1. MgZnSe2 [R-3m]: SevenNet-l3i5 (machine-learned potential) V/N 20.2 Å³ per atom
2. Mg₂Hg₄TeSSe₄ [C2/m]: PBEsol E_f -0.43 eV/atom
3. TaVWRu [P4mm], uniaxial strain ε = -4.5% along [110]: r2SCAN+D3(BJ) V/N 14.7 Å³ per atom
4. MoSSe [P3m1]: rVV10 V/N 19.9 Å³ per atom
5. In₃Ga [I4/mmm]: r²SCAN E_f 0.07 eV/atom
6. BaCu₂GeS₃Se [P1], -2% isotropic strain within the (100) plane: PET-OMat-S (machine-learned potential) (remark: doubtful: the cells may differ in a second way, such as a distortion that only some of them made, so their differences needn't come from the stated change) V/N 23.4 Å³ per atom
7. CaY4 [I4/m]: PBEsol mean density of states in a window of roughly ±0.2 eV centred on E_F 1.641 states/eV per atom, G_H 19.77 GPa, Young's modulus (Voigt–Reuss–Hill average) 50.02 GPa, elastic tensor component C11 56.63 GPa, elastic tensor component C12 22.01 GPa, elastic tensor component C13 27.27 GPa
8. HgZn₃S₃Se [P3m1]: HLE16 computed E_gap 2.07 eV
9. CaSc₃ [P-6m2]: PET-OMAD-S (machine-learned potential) elastic tensor component C44 16.10 GPa, VRH Poisson's ratio 0.275, longitudinal acoustic velocity (polycrystalline average) 4.931 km/s, S-wave velocity of the polycrystalline material 2.747 km/s, Debye temperature from elastic wave velocities 305.0 K
10. Sr₂IrRuFe₂Ge₄ [C222]: PBEsol+DMFT long-time d-shell moment in the paramagnet (maximum over sites) 1.069 μ_B, largest instantaneous d-shell moment m_inst 1.984 μ_B, quasi-particle mass in units of the bare band mass 2.015
11. In₃AsS₂ [Immm], at the lattice parameters of Sc₃AsS₂: PBEsol lowest zone-center optical phonon frequency (negative if imaginary) 67.61 cm-1
12. CaZnSi₂ [R-3m]: r2SCAN-L V/N 19.5 Å³ per atom
13. AlGa₃P₂As₂ [P3m1], pressure: 4 GPa: WC V/N 20.8 Å³ per atom
14. LuSi₂NbO₈ [I-4m2]: TASK computed E_gap 3.53 eV
15. LiYSe₂ [I4₁/amd]: r²SCAN (remark: without LO-TO splitting) top zone-centre optical mode 193 cm-1
16. SnSi7 [P-4m2], +0.5% biaxial strain in the (001) plane: r²SCAN cell parameter a 3.959 Å, cell parameter along the c axis 11.15 Å, D_calc 2.997 g/cm^3, mean nearest-neighbor separation 2.400 Å, minimum first-shell coordination distance d_min of Sn 2.547 Å, longest Sn bond length in the first coordination shell 2.547 Å
17. Sn₂Se₃S [C2]: HSE12s computed E_gap 2.38 eV
18. BaSrZnGa [R3m]: PBEsol+SOC mean density of states in a window of roughly ±0.2 eV centred on E_F 1.076 states/eV per atom, Fermi velocity averaged over the Fermi surface 2.274 10⁵ m/s
19. NaKTe [P-62m]: MACE-MPA-0 (machine-learned potential) E_f -0.85 eV/atom
20. cadmium metastannate (CdSnO₃) [R3c]: PBEsol (remark: doubtful) static ε_r 16.3
21. CaPb2SnTe4 [P2/m], +2.4% uniaxial strain along [001]: r²SCAN V/N 34.1 Å³ per atom
22. Ni₃CuAl₂ [P4/mmm]: PBEsol lowest zone-center optical phonon frequency (negative if imaginary) 148.5 cm-1
23. InGaAl₄N₃P₃ [Cm]: HSE06 V/N 15.7 Å³ per atom
24. Hf₂ZrS₂Se₄ [C2/m]: r2SCAN+D3(BJ) V/N 24.5 Å³ per atom